First-principles data

Calculations on HCl* on Si-terminated IrSi(011) (setting with b < a < c) with rev-vdW-DF2 (remark: this method missed its lab check on binding energies) yield a harmonic free energy of adsorption at 10 Pa (200 °C) of 0.63 eV, a harmonic free energy of adsorption at 10 Pa (300 °C) of 0.83 eV and a harmonic free energy of adsorption at 10 Pa (400 °C) of 1.03 eV.
With HISS, we obtain for an N vacancy near the interface of Si4O5N2 on Si(001) (4.1 Å into the amorphous Si4O5N2 from interface 1, at a site bonded to 3 Si) (remark: one site in one model; a metastable level in HSE06; the defect moves or rebonds away from this site; includes a wider rearrangement of the stack; the same calculation in HSE06 missed its lab check) a transition level above valence band of Si (+1/0) of 1.17 eV.
With ωB97M-V/SMD//B3LYP-D4 with no outer waters, we obtain for the dication [Hg(NH<sub>3</sub>)<sub>4</sub>]²⁺ in water (singlet with a tetrahedral ligand arrangement) a HOMO energy of -11.089 eV, a LUMO energy (may be a diffuse state) of 0.163 eV, a continuum solvation energy of -809.8 kJ/mol and a dipole moment (about the center of mass) of 0.05 D.
With r²SCAN+rVV10, we obtain for rutile TiO2 with 1 N for O and 1 interstitial H in 8 formula units (lowest arrangement found, stress-free, space group Cm) (remark: not checked against measurements) a mean bond length of Ti of 1.958 Å, a shortest bond of Ti of 1.877 Å, an effective coordination number of Ti of 5.9, a largest displacement of Ti from its ideal site of 0.17 Å, a largest displacement of O from its ideal site of 0.11 Å and a largest displacement of N from its ideal site of 0.20 Å.
With r²SCAN+rVV10, we obtain for aniline adsorbed on bare monoclinic HfO2(-111) (coverage 0.76 per nm², intact) a shortest bond from adsorbate N to surface Hf of 2.44 Å, a shortest hydrogen bond (N-H···O, from the adsorbate's H to the acceptor) of 2.16 Å, a largest change in C-N bond length on adsorption of 0.046 Å and a largest change in N-H bond length on adsorption of 0.019 Å.
With optB88-vdW//rev-vdW-DF2, we obtain for the reaction CH* → C* + H* on N-terminated ε-TaN(10-11) (remark: not checked against measurements) a reaction energy (each species adsorbed separately) of 0.54 eV.
Calculations on a surface Co atom (bonded to 9 Co, and to N of the adsorbate; level with the adsorbate-free surface's top heavy atom) beside intact adsorbed pyrrole on clean Co(0001) surface (surface coverage 1.19 nm⁻²) with PBEsol ΔSCF on r²SCAN+rVV10 geometries (remark: its lab check passed, but had no case like this; its calibration, in a metal, may not carry over; about the mean of a spin-split line) yield a core-level Co 2p3/2 binding energy (from the Fermi level, calibrated to one measured line) of 778.23 eV.
With RPBE//rev-vdW-DF2, we obtain for the reaction AlF* → Al* + F* on W(110) (remark: this method puts whole depositions too far uphill) a reaction energy (each species adsorbed separately) of 1.05 eV.
Calculations on beta-Pd<sub>3</sub>Nb (relaxed using the r2SCAN functional, c the shortest axis and b the longest) with r²SCAN with spin–orbit coupling yield a mean Fermi velocity of 3.98 ×10⁵ m/s.
Calculations on the C-C pair (C<sub>O</sub>–C<sub>O</sub>) in hafnium zirconate [No. 7] (orthorhombic (polar), alternately stacked (001) planes of Hf and Zr, defect charge +2, first site: O–Hf 2.04–2.13 Å (×2) and O–Zr 2.17 Å (×1), second site: O–Hf 2.04–2.14 Å (×2) and O–Zr 2.17 Å (×1)) with r²SCAN (remark: such values missed their lab check) yield an initial-state O 1s binding-energy shift from the perfect crystal (one atom 3.5 Å from the defect's centre) of 0.54 eV, an initial-state O 1s binding-energy shift from the perfect crystal (one atom 3.6 Å from the defect's centre) of 0.60 eV, an initial-state O 1s binding-energy shift from the perfect crystal (one atom 3.7 Å from the defect's centre) of 0.29 eV, an initial-state O 1s binding-energy shift from the perfect crystal (one atom 3.9 Å from the defect's centre, the lower in value of 2 sorts there) of 0.34 eV, an initial-state O 1s binding-energy shift from the perfect crystal (one atom 3.9 Å from the defect's centre, the higher in value of 2 sorts there) of 0.62 eV and an initial-state O 1s binding-energy shift from the perfect crystal (one atom 4.6 Å from the defect's centre) of 0.50 eV.
With ωB97X-D3(BJ), we obtain for gaseous AlMe(SMe)⁻ (singlet, anion of: (methanethiolato)(methyl)aluminium) a Al-C distance (center to ligand) of 2.043 Å, a Al-S distance of 2.306 Å and a C-Al-S angle of 94 degrees.
Calculations on the reaction O-H* + MoO2Cl2 → O-MoO2Cl* + HCl at a full inhibitor layer of benzenethiol (bound by PhSH + OH* → C6H5S* + H2O; 2.7 per nm²), less one molecule per cell, on amorphous Al<sub>2</sub>O<sub>3</sub> with 7.2 OH/nm² (surface cell area 1.11 nm²) with HSE06-D3(BJ)//r²SCAN+rVV10 (remark: not checked against measurements; one patch of a glass that a learned potential made; the slab has a lower form) yield a transition-state energy (relative to the separated reactants) of -0.13 eV, an activation barrier (from the adsorbed state) of 1.29 eV, a reaction energy (from the separated reactants to the adsorbed products) of -0.53 eV and a reaction energy (from the separated reactants to the separated products) of -0.30 eV.
Calculations on the Al-rich APB on (1 1 1) with R = 1/2[1 -1 1] in CsCl-type RuAl with PBEsol + Landauer transport (remark: the same calculation in r2SCAN missed its lab check on pure metals' clean boundaries) yield a specific resistance of 1.25 fΩ m², a mean electron reflection probability of 63.2 % and a Landauer conductance per area of 0.5070 ×10¹⁵ S/m².
With B3LYP-D4/C-PCM, we obtain for the second transition state in the aqueous cleavage of the Ge-F bond of Ge(OH)3-F by H3PO4 (3 further explicit waters, etchant at 1 mol/L, associative path; at this point: Ge-F breaks and H transfer) a Ge-F distance (bond to the leaving group) of 2.468 Å and a magnitude of the imaginary frequency of 142 cm-1.
With HSE06-D3(BJ)//r²SCAN+rVV10, we obtain for the reaction N-H* + N-GaMe2* → (N)2GaMe* + CH4 (later ligand exchange; following N-H* + GaMe3 → N-GaMe2* + CH4; the grafted Ga is bonded to one N and one NH2 of the surface) on GaN(10-10) with NH<sub>2</sub> on every surface Ga and H on every surface N, one per atom (0.99 nm² supercell) (remark: not checked against measurements; other bonds change too) a reaction energy (to the separated products) of 0.77 eV, a reaction energy (to the adsorbed products, before desorption) of 0.59 eV and a desorption energy of the gaseous product of 0.18 eV.
Calculations on an O atom (bonded to 2 Ga and 1 Zn at 1.84 to 2.00 Å) in amorphous In-Ga-Zn-O (In:Ga:Zn = 1:3:2) (pristine structure from quench run 3) with r²SCAN (remark: such values missed their lab check; a learned potential made the glass) yield a quadrupole coupling C_Q of ¹⁷O of 4.54 MHz and a field-gradient asymmetry η of 0.79.
With r²SCAN+rVV10, we obtain for the reaction Si-C + H2 → Si-H + H-C of one molecule with one Si-C bond in a-SiCN:H (39 at.% H, Si<sub>36</sub>N<sub>22</sub>C<sub>28</sub>H<sub>54</sub>) (attack on Si bonded to 2 N and 2 C, cleaving one 1.95 Å bond to C that carries 1 H and 3 Si, at 85°, 108° and 122° to that bond, site chosen for low TS energy) (remark: the glass is a bond-switching model) a zero-point correction to the energy of the molecule beside the bond before it reacts (relative to the free gas and the empty glass) of 0.05 eV, a zero-point correction to the transition-state energy (relative to the free gas and the empty glass) of 0.10 eV and a zero-point correction to the reaction energy (from the free gas and the empty glass) of 0.28 eV.
With harmonic transition-state theory on optB88-vdW//rev-vdW-DF2, we obtain for loss of one N atom from adsorbed HCN to the surface, forming CH* and N*, on Si-terminated TaSi<sub>2</sub>(10-12) (remark: the same calculation in rev-vdW-DF2 missed its lab check on barriers; the surface itself rearranges) a log10 of the backward rate constant in s⁻¹ (300 °C, per site at unit coverages) of -3.5.
Calculations on the C-Si pair (C<sub>Si</sub>–Si<sub>C</sub>) in 4H-carborundum (4H polytype, charge 0, Cs symmetry, local vibrational mode: the 2nd highest of 4, mostly of atoms other than the defect's C and Si, in a phonon gap) with HSE06 at r²SCAN's lattice (remark: its lab check passed, but had no case like this) yield a harmonic wavenumber of 735 cm-1.
With PBEsol ΔSCF on r²SCAN geometries, we obtain for the Bi-C pair (Bi<sub>Si</sub>–C<sub>Si</sub>) in diamond cubic elemental silicon [No. 227] (charge +1, atom: C with 3 Si at 1.99 Å and 1 Bi at 2.40 Å, part of the defect) (remark: such values missed their lab check; one k-point can split like atoms by about 0.3 eV; less sure, as charge may have moved towards the hole) a core-level C 1s binding-energy shift (relative to C on Si's site at charge 0) of 0.23 eV.
With rev-vdW-DF2 on r²SCAN+rVV10 geometries, we obtain for Cr adatom on freestanding N-doped divacancy graphene with 4 N atoms substituted at the vacancy edge (remark: the same calculation in r2SCAN+rVV10 missed its lab check) a binding energy (at its deepest site, against the free atom, positive if bound) of 6.90 eV and an energy relative to an adatom on the pristine sheet (at its deepest site) of -6.49 eV.
Calculations on an O vacancy near the interface of amorphous HfO2 on amorphous In2O3 (0.5 Å into the amorphous In2O3 from interface 2, at a site bonded to 1 Hf + 2 In, Fermi level at the VBM of amorphous In2O3, against O2 molecules) with r²SCAN (remark: one site in one model; a nearby site is lower; a lower state of another sort isn't counted; not converged with the cell's size; a lower structure may be missing; not checked against measurements) yield a formation energy (charge +2) of -0.34 eV.
Calculations on SrTiO<sub>3</sub> perovskite with 1 Mg on Ti sites and 1 oxygen vacancy per 8 f.u. (minimum-energy configuration among those sampled, fully optimized, P1 symmetry, a ≤ b ≤ c in pseudocubic notation) with GGA-PBEsol (remark: the same calculation in r2SCAN+rVV10 missed its lab check; the cell is polar, so this may be a frozen ferroelectric's response; omits the quantum motion that keeps real SrTiO3 non-polar) yield a soft-mode frequency along a of 69 cm-1, a soft-mode frequency along b of 69 cm-1, a soft-mode frequency along c of 30 cm-1, a soft-mode share of the ionic permittivity along a of 0.12, a soft-mode share of the ionic permittivity along b of 0.17 and a soft-mode share of the ionic permittivity along c of 0.72.
With r²SCAN-D4//ωB97X-D3(BJ), we obtain for the gas-phase dissociative ionization e⁻ + GeH3Me → GeH3⁺ + CH3 + 2 e⁻ (remark: not checked against measurements) a thermochemical threshold energy at 0 K of 11.22 eV.